Compound; Space group; System; Theory; Remark; E_vac − E_F [eV]; measured
BaAu2GaSi (100) surface; P4/nmm; 6.8 Å film; r²SCAN+SOC; -; 3.45; -
CoPd (10-10) surface; P-3m1; 9.1 Å film; WC; -; 4.77; -
NbRuP (010) surface; Pnma; 7.4 Å film; r²SCAN; -; 4.43; -
TaNb3Mo (010) surface; P-1; 10.3 Å film; GGA-PBEsol; -; 3.78; -
VRh3; Pm-3m; (111) surface, 4.3 Å film; MVS; -; 4.90; -
RhAg2Zn5 (100) surface; I4/mmm; 7.8 Å film; GGA-PBEsol; -; 4.48; -
Ru2GeSi; Fm-3m; (110) surface, 4.2 Å film; r²SCAN+SOC; -; 4.74; -
SrCa2Zn2Ga2 (11-20) surface; R-3m; 4.5 Å film; GGA-PBEsol; -; 3.01; -
CaMgPd; -; (100)-oriented film, about 14 Å thick, with In for the outermost Mg; SG4; -; 3.81; -
La3Pd6Zn2Al (10-10) surface; P-3m1; 4.9 Å film; HSE; -; 3.87; -
ZrTaSi; -; (001)-oriented film, about 7 Å thick (on the ordered crystal's own axes), with Hf for the outermost Zr; HSE; -; 3.27; -
Ti2Ni; I4/mmm; (110) surface, 12.6 Å film; GGA-PBEsol; -; 4.00; -
Pt2Au; -; (0001) film, about 14 Å thick ({111} on the underlying cubic axes), with Ir for the outermost Pt; HLE17; -; 6.71; -
SrCu2Sn (11-20) surface; R-3m; 8.9 Å film; HSE; doubtful: this k-mesh is coarse for a metal; 3.57; -
PdZn3 (100) surface; I4/mmm; 7.4 Å film; optB88-vdW; -; 4.63; -
CaFeIrP2; I-4m2; (100) surface, 5.8 Å film; HSE; doubtful: the cells may differ in a second way, such as a distortion that only some of them made, so their differences needn't come from the stated change; 4.13; -
Pt4AgCu5; -; (101) film, about 8 Å thick ({501} on the underlying tetragonal axes), with Co for the outermost Cu; r²SCAN; -; 4.83; -
molybdenum (Mo); Pm-3n; (001) slab, 8.1 Å film; MS0; -; 4.19; Mo (Im-3m): work function 4.5 eV (single crystal, (001) face, thermionic emission)
CaAlSi (100) surface; I4_1md; 12.6 Å film; r²SCAN; -; 3.67; -
ZrTiNi2Ge2 (11-20) surface; R3m; 6.0 Å film; r²SCAN; -; 4.10; -
LaRhAl2; Cmcm; (001) surface, 10.9 Å film; r²SCAN+SOC; -; 3.91; -
Ti5S4 (110) surface; I4/m; 19.7 Å film; GGA-PBEsol; -; 3.58; -
Pd13Ni2 (100) surface; P-1; 9.3 Å film; r²SCAN; -; 4.81; -
Ca4PtAu; -; (101)-oriented film, about 12 Å thick ({111} on the underlying cubic axes); HLE17; -; 2.76; -
BaSnBi2; -; (001) film, about 9 Å thick (on the ordered crystal's own axes), with As for the outermost Bi; rMS-RPBEl; doubtful: the cells may differ in a second way, such as a distortion that only some of them made, so their differences needn't come from the stated change; 3.57; -
Sc3AsSe2 (010) surface; C2/m; 11.5 Å film; vdW-DF2; -; 3.90; -
Mg5Pt3 (101) surface; I4/mcm; 11.7 Å film; N12; -; 3.41; -
Pd3AuIn; Cmcm; (100) surface, 4.6 Å film; r²SCAN; -; 4.98; -
molybdenum borocarbide (Mo2BC); Cmcm; (100) slab, 7.7 Å film; r²SCAN+SOC; -; 4.35; -
Hf2IrPd (001) surface; Cmcm; 8.6 Å film; r²SCAN; -; 4.14; -
Ti4IrAu; P4/mmm; (110) surface, 4.3 Å film; GGA-PBEsol; -; 4.17; -
NiSiP2 (11-20) surface; P3m1; 6.9 Å film; LDA; -; 5.41; -